Computed values

- Ga2Th2Te in R-3m: r²SCAN+rVV10 formation energy from the elements -1.0 eV atom⁻¹